1. Magnéli phase V4O7: r2SCAN+U shear modulus 92 GPa, Young's modulus 243 GPa
2. PrP5 [P21/m, #11]: r2SCAN shear modulus 37 GPa, Young's modulus 92 GPa
3. scheelite-type YAsO4: r2SCAN shear modulus 77 GPa, Young's modulus 198 GPa
4. Zr5O2 [C2/m, #12]: r2SCAN shear modulus 83 GPa, Young's modulus 210 GPa
5. NiSn [P63/mmc, #194]: r2SCAN shear modulus 55 GPa, Young's modulus 143 GPa
6. CsMg4P3 [P4/mmm]: r2SCAN shear modulus 22 GPa, Young's modulus 54 GPa
7. ScV2O6 [P21/c]: r2SCAN+U shear modulus 69 GPa, Young's modulus 183 GPa
8. Sn2SeS [Pmc21]: r2SCAN+rVV10 shear modulus 21 GPa, Young's modulus 51 GPa
9. Sc5In2Bi2 [Cmce, #64]: r2SCAN+rVV10 shear modulus 34 GPa, Young's modulus 88 GPa
10. Bi2In2Se5 [P3m1]: r2SCAN+rVV10 shear modulus 17 GPa, Young's modulus 43 GPa
11. Li5VSi2O8 [C2, #5]: r2SCAN+U shear modulus 36 GPa, Young's modulus 94 GPa
12. BaLaAlO4 [P212121]: r2SCAN+rVV10 shear modulus 58 GPa, Young's modulus 149 GPa
13. Na3Mg2SbO6 [C2/m]: r2SCAN+rVV10 shear modulus 79 GPa, Young's modulus 192 GPa
14. Fe7Ni [Im-3m, #229]: r2SCAN shear modulus 91 GPa, Young's modulus 235 GPa
15. Sc3CO2 [Immm]: r2SCAN shear modulus 137 GPa, Young's modulus 329 GPa
16. Sc2SnI2 [R-3m, #166]: r2SCAN shear modulus 10 GPa, Young's modulus 25 GPa
17. HfZr2C2 [C2/m, #12]: r2SCAN shear modulus 114.1 GPa, Young's modulus 279 GPa
18. Y3GaO6 [R-3, #148]: r2SCAN shear modulus 64 GPa, Young's modulus 169 GPa
19. Sn3S4 [C2/m, #12]: r2SCAN+rVV10 shear modulus 21 GPa, Young's modulus 54 GPa
20. Mn3Ta2O8 [I41/a]: r2SCAN+U shear modulus 47 GPa, Young's modulus 126 GPa
21. MgZn3Se4 [P-43m]: r2SCAN+rVV10 shear modulus 25 GPa, Young's modulus 67 GPa
22. CaFe2O4 [Pnma]: r2SCAN+U shear modulus 96 GPa, Young's modulus 245 GPa
23. Sc7Ru2Te2 [Imm2, #44]: PBEsol shear modulus 39 GPa, Young's modulus 102 GPa
24. DyMn2O6 [P-31m, #162]: r2SCAN shear modulus 62 GPa, Young's modulus 166 GPa